compound & case & method & remark & defect-induced change in the 3d binding energy of one lanthanum atom 4.3 Å from the center of the defect (initial-state model, relative to the perfect crystal) [eV] & defect-induced change in the 3d binding energy of one lanthanum atom 4.9 Å from the center of the defect (initial-state model, relative to the perfect crystal) [eV] \\
\hline
hexagonal La2O3 & (V_O + Zr_La) complex, net charge +1, on the oxygen lattice site with 6 O–La bonds of 2.73 Å & r²SCAN & such values missed their lab check, which had only other elements & -0.03 & 0.25 \\